Computed values

Within r2SCAN+SOC, electrons in CaMgGe2O6 (C2/c) is found to have a thermoelectric power at 600 K and a carrier density of 1e+18 cm⁻³ of -468 μV/K, a thermoelectric power at 600 K and a carrier density of 1e+19 cm⁻³ of -273 μV/K and a thermoelectric power at 600 K and a carrier density of 1e+20 cm⁻³ of -107 μV/K. P-type carriers in MgAl2Te4 (I-4) was studied in HSE06+SOC, where its thermoelectric power at 600 K and a carrier density of 1e+18 cm⁻³ equals 637 μV/K, its thermoelectric power at 600 K and a carrier density of 1e+19 cm⁻³ equals 439 μV/K, its thermoelectric power at 600 K and a carrier density of 1e+20 cm⁻³ equals 247 μV/K and its thermoelectric power at 600 K and a carrier density of 1e+21 cm⁻³ equals 94 μV/K. Within r2SCAN+SOC, electrons in the conduction band of tetragonal rubidium hexabromotellurate(IV) is found to have a thermoelectric power at 600 K and a carrier density of 1e+18 cm⁻³ of -623 μV/K, a thermoelectric power at 600 K and a carrier density of 1e+19 cm⁻³ of -426 μV/K, a thermoelectric power at 600 K and a carrier density of 1e+20 cm⁻³ of -233 μV/K and a thermoelectric power at 600 K and a carrier density of 1e+21 cm⁻³ of -72 μV/K. Electrons in the conduction band of RbV3O8 (P21/m) was studied in HSE06+SOC, where its thermoelectric power at 600 K and a carrier density of 1e+18 cm⁻³ equals -702 μV/K, its thermoelectric power at 600 K and a carrier density of 1e+19 cm⁻³ equals -504 μV/K, its thermoelectric power at 600 K and a carrier density of 1e+20 cm⁻³ equals -305 μV/K and its thermoelectric power at 600 K and a carrier density of 1e+21 cm⁻³ equals -110 μV/K. Holes in Sr2Mg(BO3)2 (R-3m) was studied in HSE06+SOC, where its thermoelectric power at 600 K and a carrier density of 1e+18 cm⁻³ equals 640 μV/K, its thermoelectric power at 600 K and a carrier density of 1e+19 cm⁻³ equals 442 μV/K, its thermoelectric power at 600 K and a carrier density of 1e+20 cm⁻³ equals 249 μV/K and its thermoelectric power at 600 K and a carrier density of 1e+21 cm⁻³ equals 93 μV/K. Electrons in the conduction band of ErNiBC (P4/nmm) was studied in r2SCAN+SOC (remark: The undoped crystal's own electrons and holes change the coefficient by 10 μV/K or more up to 10²¹ per cm³ at 300 K, up to 10²¹ at 600 K and up to 10²¹ at 900 K, and the second set's often at heavier doping and lower temperature too. Those values, of which some even have their sign reversed, hang on the overlap, and on giving electrons and holes the same relaxation time. r2SCAN can close a real gap), where its thermoelectric power at 600 K and a carrier density of 1e+18 cm⁻³ equals -4 μV/K, its thermoelectric power at 600 K and a carrier density of 1e+19 cm⁻³ equals -4 μV/K, its thermoelectric power at 600 K and a carrier density of 1e+20 cm⁻³ equals -3 μV/K and its thermoelectric power at 600 K and a carrier density of 1e+21 cm⁻³ equals -1 μV/K. Within HSE06+SOC, electrons in AgPSe3F6 (C2/m) is found to have a thermoelectric power at 600 K and a carrier density of 1e+18 cm⁻³ of -684 μV/K, a thermoelectric power at 600 K and a carrier density of 1e+19 cm⁻³ of -486 μV/K, a thermoelectric power at 600 K and a carrier density of 1e+20 cm⁻³ of -290 μV/K and a thermoelectric power at 600 K and a carrier density of 1e+21 cm⁻³ of -106 μV/K. Within r2SCAN+SOC, p-type carriers in BaTeS2 (Imm2) (remark: The undoped crystal's own electrons and holes change the coefficient by 10 μV/K or more up to 10¹⁸ per cm³ at 900 K, and the second set's often at heavier doping and lower temperature too. Those values hang on the gap, and on giving electrons and holes the same relaxation time. r2SCAN usually makes a gap too narrow. HSE06 gives these bands a gap of 1.64 eV) is found to have a thermoelectric power at 600 K and a carrier density of 1e+18 cm⁻³ of 559 μV/K, a thermoelectric power at 600 K and a carrier density of 1e+19 cm⁻³ of 362 μV/K, a thermoelectric power at 600 K and a carrier density of 1e+20 cm⁻³ of 184 μV/K and a thermoelectric power at 600 K and a carrier density of 1e+21 cm⁻³ of 79 μV/K. Within r2SCAN+SOC, electrons in the conduction band of 3R-tungsten(IV) selenide (R3m) (remark: The undoped crystal's own electrons and holes change the coefficient by 10 μV/K or more up to 10¹⁸ per cm³ at 900 K, and the second set's often at heavier doping and lower temperature too. Those values hang on the gap, and on giving electrons and holes the same relaxation time. r2SCAN usually makes a gap too narrow. HSE06 gives these bands a gap of 1.36 eV) is found to have a thermoelectric power at 600 K and a carrier density of 1e+18 cm⁻³ of -616 μV/K, a thermoelectric power at 600 K and a carrier density of 1e+19 cm⁻³ of -420 μV/K, a thermoelectric power at 600 K and a carrier density of 1e+20 cm⁻³ of -236 μV/K and a thermoelectric power at 600 K and a carrier density of 1e+21 cm⁻³ of -120 μV/K. Within r2SCAN+SOC, electrons in the conduction band of BaCaGaF7 (P2/c) is found to have a thermoelectric power at 600 K and a carrier density of 1e+18 cm⁻³ of -516 μV/K, a thermoelectric power at 600 K and a carrier density of 1e+19 cm⁻³ of -320 μV/K and a thermoelectric power at 600 K and a carrier density of 1e+20 cm⁻³ of -136 μV/K. Electrons in BaTi2O5 (Pnma) was studied in HSE06+SOC, where its thermoelectric power at 600 K and a carrier density of 1e+18 cm⁻³ equals -692 μV/K, its thermoelectric power at 600 K and a carrier density of 1e+19 cm⁻³ equals -493 μV/K, its thermoelectric power at 600 K and a carrier density of 1e+20 cm⁻³ equals -297 μV/K and its thermoelectric power at 600 K and a carrier density of 1e+21 cm⁻³ equals -118 μV/K. Within HSE06+SOC, electrons in the conduction band of bismuth orthosilicate (Bi4Si3O12) (I-43d) is found to have a thermoelectric power at 600 K and a carrier density of 1e+18 cm⁻³ of -756 μV/K, a thermoelectric power at 600 K and a carrier density of 1e+19 cm⁻³ of -558 μV/K, a thermoelectric power at 600 K and a carrier density of 1e+20 cm⁻³ of -360 μV/K and a thermoelectric power at 600 K and a carrier density of 1e+21 cm⁻³ of -160 μV/K. Within HSE06+SOC, p-type carriers in half-Heusler TiIrAs is found to have a thermoelectric power at 600 K and a carrier density of 1e+18 cm⁻³ of 635 μV/K, a thermoelectric power at 600 K and a carrier density of 1e+19 cm⁻³ of 437 μV/K, a thermoelectric power at 600 K and a carrier density of 1e+20 cm⁻³ of 248 μV/K and a thermoelectric power at 600 K and a carrier density of 1e+21 cm⁻³ of 112 μV/K. Within HSE06+SOC, electrons in the conduction band of ZnZrNb2O8 (P2) is found to have a thermoelectric power at 600 K and a carrier density of 1e+18 cm⁻³ of -777 μV/K, a thermoelectric power at 600 K and a carrier density of 1e+19 cm⁻³ of -579 μV/K, a thermoelectric power at 600 K and a carrier density of 1e+20 cm⁻³ of -382 μV/K and a thermoelectric power at 600 K and a carrier density of 1e+21 cm⁻³ of -194 μV/K. P-type carriers in CaCu2O4 (I41/a) was studied in r2SCAN+SOC (remark: The undoped crystal's own electrons and holes change the coefficient by 10 μV/K or more up to 10¹⁸ per cm³ at 600 K and up to 10¹⁹ at 900 K, and the second set's often at heavier doping and lower temperature too. Those values, of which some even have their sign reversed, hang on the gap, and on giving electrons and holes the same relaxation time. r2SCAN usually makes a gap too narrow; The holes are so heavy that they may hop rather than move in bands, which the calculation assumes), where its thermoelectric power at 600 K and a carrier density of 1e+18 cm⁻³ equals 778 μV/K, its thermoelectric power at 600 K and a carrier density of 1e+19 cm⁻³ equals 644 μV/K, its thermoelectric power at 600 K and a carrier density of 1e+20 cm⁻³ equals 446 μV/K and its thermoelectric power at 600 K and a carrier density of 1e+21 cm⁻³ equals 246 μV/K. Within r2SCAN+SOC, holes in HoSe2 (P4/nmm) (remark: The undoped crystal's own electrons and holes change the coefficient by 10 μV/K or more up to 10²⁰ per cm³ at 300 K, up to 10²¹ at 600 K and up to 10²¹ at 900 K, and the second set's often at heavier doping and lower temperature too. Those values hang on the overlap, and on giving electrons and holes the same relaxation time. r2SCAN can close a real gap) is found to have a thermoelectric power at 600 K and a carrier density of 1e+18 cm⁻³ of 1 μV/K, a thermoelectric power at 600 K and a carrier density of 1e+19 cm⁻³ of 1 μV/K, a thermoelectric power at 600 K and a carrier density of 1e+20 cm⁻³ of 1 μV/K and a thermoelectric power at 600 K and a carrier density of 1e+21 cm⁻³ of 0 μV/K. Within HSE06+SOC, electrons in the conduction band of MgCd2ZnO4 (Imma) is found to have a thermoelectric power at 600 K and a carrier density of 1e+18 cm⁻³ of -390 μV/K, a thermoelectric power at 600 K and a carrier density of 1e+19 cm⁻³ of -201 μV/K and a thermoelectric power at 600 K and a carrier density of 1e+20 cm⁻³ of -64 μV/K. Electrons in the conduction band of Ba2ZnAsN (P21/m) was studied in r2SCAN+SOC (remark: The undoped crystal's own electrons and holes change the coefficient by 10 μV/K or more up to 10¹⁹ per cm³ at 900 K, and the second set's often at heavier doping and lower temperature too. Those values hang on the gap, and on giving electrons and holes the same relaxation time. r2SCAN usually makes a gap too narrow. HSE06 gives these bands a gap of 1.31 eV), where its thermoelectric power at 600 K and a carrier density of 1e+18 cm⁻³ equals -668 μV/K, its thermoelectric power at 600 K and a carrier density of 1e+19 cm⁻³ equals -472 μV/K, its thermoelectric power at 600 K and a carrier density of 1e+20 cm⁻³ equals -276 μV/K and its thermoelectric power at 600 K and a carrier density of 1e+21 cm⁻³ equals -97 μV/K. Within HSE06+SOC, electrons in the conduction band of β-hafnium oxyphosphate is found to have a thermoelectric power at 600 K and a carrier density of 1e+18 cm⁻³ of -740 μV/K, a thermoelectric power at 600 K and a carrier density of 1e+19 cm⁻³ of -541 μV/K, a thermoelectric power at 600 K and a carrier density of 1e+20 cm⁻³ of -343 μV/K and a thermoelectric power at 600 K and a carrier density of 1e+21 cm⁻³ of -143 μV/K. Within HSE06+SOC, p-type carriers in orthorhombic-I zirconium oxide (Pbca) is found to have a thermoelectric power at 600 K and a carrier density of 1e+18 cm⁻³ of 742 μV/K, a thermoelectric power at 600 K and a carrier density of 1e+19 cm⁻³ of 544 μV/K, a thermoelectric power at 600 K and a carrier density of 1e+20 cm⁻³ of 345 μV/K and a thermoelectric power at 600 K and a carrier density of 1e+21 cm⁻³ of 147 μV/K. P-type carriers in La3Au3Bi4 (I-43d) was studied in HSE06+SOC, where its thermoelectric power at 600 K and a carrier density of 1e+18 cm⁻³ equals -166 μV/K, its thermoelectric power at 600 K and a carrier density of 1e+19 cm⁻³ equals 416 μV/K, its thermoelectric power at 600 K and a carrier density of 1e+20 cm⁻³ equals 291 μV/K and its thermoelectric power at 600 K and a carrier density of 1e+21 cm⁻³ equals 104 μV/K. Within HSE06+SOC, electrons in the conduction band of Au3SbS3 (R3c) is found to have a thermoelectric power at 600 K and a carrier density of 1e+18 cm⁻³ of -620 μV/K, a thermoelectric power at 600 K and a carrier density of 1e+19 cm⁻³ of -423 μV/K, a thermoelectric power at 600 K and a carrier density of 1e+20 cm⁻³ of -230 μV/K and a thermoelectric power at 600 K and a carrier density of 1e+21 cm⁻³ of -73 μV/K. Electrons in the conduction band of MgZn7O8 (P3m1) was studied in HSE06+SOC, where its thermoelectric power at 600 K and a carrier density of 1e+18 cm⁻³ equals -416 μV/K, its thermoelectric power at 600 K and a carrier density of 1e+19 cm⁻³ equals -224 μV/K and its thermoelectric power at 600 K and a carrier density of 1e+20 cm⁻³ equals -76 μV/K. Electrons in the conduction band of MgCd4Se5 (I-4) was studied in r2SCAN+SOC, where its thermoelectric power at 600 K and a carrier density of 1e+18 cm⁻³ equals -330 μV/K, its thermoelectric power at 600 K and a carrier density of 1e+19 cm⁻³ equals -151 μV/K and its thermoelectric power at 600 K and a carrier density of 1e+20 cm⁻³ equals -47 μV/K.